| Compound | Symmetry | Functional | Result |
|---|---|---|---|
| magnesium zirconium oxide MgZrO3 | R-3 | r2SCAN shifted to the HSE06 gap | optical absorption edge at 1 μm⁻¹ (direct transitions only) 6.25 eV; calculated absorption onset relative to the band gap 0.03 eV; optical absorption edge at 10 μm⁻¹ (direct transitions only) 6.47 eV; direct contribution to the absorption coefficient at 589 nm 0.00 per μm; maximum theoretical PV efficiency for a 0.5-micrometer-thick absorber (direct absorption only) 0.0 % |
| C4H7I2NS2 | Cc | r2SCAN+rVV10 | shear modulus 4.9 GPa; Young's modulus of elasticity 13.0 GPa; transverse contraction ratio 0.32; density ρ 2.73 g/cm³; bulk modulus 11.6 GPa; universal anisotropy factor A_U 2.1 |
| KLiSrBr4 | P21/m | r2SCAN+rVV10 | atomic volume 30.5 Å^3/atom |
| hafnium titanium tin carbide HfTi2SnC | P4/mmm | r2SCAN | partial DOS of Hf 5d states at E_F per eV and Hf atom 0.39; partial DOS of Ti 3d states at E_F per eV and Ti atom 0.63; partial DOS of Sn 5s states at E_F per eV and Sn atom 0.005; partial DOS of Sn 5p states at E_F per eV and Sn atom 0.062; partial DOS of C 2p states at E_F per eV and C atom 0.055 |
| lead tin fluoride Pb4SnF10 | R-3m | HSE06 | calculated band gap 4.52 eV |
| rubidium silver copper selenide RbAg2CuSe2 | Pnnm | r2SCAN+rVV10 | calculated band gap 0.80 eV |
| CsCdNpS3 | Cmcm | r2SCAN+rVV10 | a-axis electron effective mass 1.0 m_e; electron effective mass m_e* along the c direction 1.0 m_e; electron effective mass along b 1.8 m_e |
| C10H24N2O2 | P21 | r2SCAN+rVV10 shifted to the HSE06 gap | index of refraction at 589 nm along a principal axis tilted 7° from a 1.58; RI at 589 nm (close to the ab-plane normal) 1.60; refractive index along the b axis at 589 nm 1.61 |
| TaHSe2 | R3m | HSE06 | calculated band gap 2.30 eV |
| titanium nickel nitride Ti4NiN2 | Cmcm | r2SCAN | EFG tensor eigenvalue V_zz for Ni -4.71 ×10²¹ V/m²; quadrupole asymmetry parameter for nickel 0.66; Ni NQCC (absolute value) 18.5 MHz; highest ν_NQR(Ni) 9.88 MHz; EFG tensor eigenvalue V_zz for N 0.12 ×10²¹ V/m²; quadrupole asymmetry parameter for nitrogen 0.52 |
| C6H8N2NiO4S | Cmcm | r2SCAN+rVV10 | Ni NQCC (absolute value) 6.36 MHz; highest ν_NQR(Ni) 3.35 MHz; EFG tensor eigenvalue V_zz for S -0.63 ×10²¹ V/m²; quadrupole asymmetry parameter for sulfur 0.59; S NQCC (absolute value) 1.06 MHz; highest ν_NQR(S) 0.561 MHz |
| barium osmium antimonide BaOs4Sb12 | Im-3 | r2SCAN | number of electrons in occupied 5p states per Sb atom 3.3; occupied Sb 5p band centre relative to E_F -2.77 eV |